Calculated properties

| Crystal | Space group | Case | Method | Remark | Result |
|---|---|---|---|---|---|
| hexagonal MnCu4In | #186 | (10-10) slab, 8.4 Å thin film | HSE06 | doubtful: the result may have an error that comes from the set-up or the analysis | largest single-site spin moment (m_max) 4.456 μB |
| orthorhombic BaPdZn2 | #63 | (110) slab, 11.8 Å thin film | HSE06 | - | theoretical E_gap 0.00 eV |
| Nb4InTe4Se4 | F-43m | (001) surface, 5.5 Å film | HSE06 | - | work function 4.89 eV |
| rock-salt ScSe | Fm-3m | Na substituting for Sc, 1 in 16 | HSE06 | - | substitutional energy -0.25 eV |
| SnSi5N8 | Pm | - | r2SCANh | - | theoretical max. energy gap near EF 4.374 eV; theoretical ε(lowest unoccupied) − ε(highest occupied) 4.374 eV |
| tetragonal HoVO4 | #141 | (100) slab, 7.1 Å thin film | PBEsol+U+SOC | doubtful: it includes the strain energy of another functional's geometry | surface energy per unit area 0.49 J/m^2 |
| FrK2Ag2AuBi2 | C2/m | - | TPSS | doubtful: it includes the strain energy of another functional's geometry | formation enthalpy -0.26 eV/atom |
| cubic K2CoF6 | #225 | - | PBEsol | - | mean density of states in a window of roughly ±0.4 eV centred on EF 0.473 states/eV per atom; spin polarization near EF -94.55 %; largest single-site spin moment (m_max) 0.802 μB |
| monoclinic SrCa5O6 | #12 | Na_Ca center (site 1 of 3), 1/15 substitution | r²SCAN | - | lattice parameter along the a axis 5.949 Å; lattice parameter b 10.34 Å; lattice parameter c 5.940 Å; mean distance between the dopant and its 6 nearest neighbours 2.502 Å; change in cell volume per atom 0.023 % |
| YPt4GaAl2 | R-3m | neutral Y vacancy, 32-atom cell | r²SCAN | - | mean radial shift ⟨Δr⟩ of the defect's first neighbours (negative if inward) -0.017 Å; maximum change in position of a host atom 0.080 Å |
| trigonal HfWN | #156 | (11-20) slab, 4.7 Å thin film | HSE12s+SOC | - | work function 3.08 eV |
| cubic NaSrAs | #216 | (110) slab, 7.6 Å thin film | revTPSS | doubtful: it includes the strain energy of another functional's geometry | surface energy per unit area 0.55 J/m^2 |